Computed values

| Formula | Space group | System | Method | WF [eV] |
|---|---|---|---|---|
| CePd2GaSi | P4/nmm | (101) surface | r²SCAN | 2.87 |
| orthorhombic Y$_{6}$BiSe$_{4}$ | Cmcm, No. 63 | (013) surface plane | r²SCAN | 3.51 |
| trigonal MnFe$_{4}$Ga | P-3m1, No. 164 | (20-21) surface plane | r²SCAN | 3.88 |
| orthorhombic Ti$_{3}$IrO | Cmcm, No. 63 | (110) surface plane | r²SCAN | 3.51 |
| Co3Pt | Pm-3m | (110) surface | r²SCAN | 4.63 |
| CsCl-type TiBe | - | (110) surface plane | GGA-PBEsol | 4.09 |
| Sr2AuIn5 | Cmcm | (100) surface | r²SCAN | 3.68 |
| τ7-Fe$_{2}$Al$_{3}$Si$_{3}$ | - | (011) surface plane, spin-unpolarized | r²SCAN | 4.48 |
| orthorhombic ScMn$_{2}$B | Cmcm, No. 63 | (010) surface plane | r²SCAN | 3.48 |
| τ-manganese aluminum | P4/mmm, No. 123 | (201) surface plane | r²SCAN | 4.33 |
| orthorhombic YMoC$_{2}$ | Pnma, No. 62 | (100) surface plane | r²SCAN | 4.09 |
| RbCu2S3 | Cmcm | (150) surface | r²SCAN | 4.01 |
| L10 TiGa | - | (100) surface plane | r²SCAN | 4.49 |
| cubic ScNi$_{3}$ | Pm-3m, No. 221 | (210) surface plane | r²SCAN | 3.89 |
| MoSi2-type Ti$_{2}$Zn | - | (101) surface plane | r²SCAN | 3.42 |
| orthorhombic La$_{3}$CoSi$_{2}$ | Pnma, No. 62 | (301) surface plane | r²SCAN | 2.93 |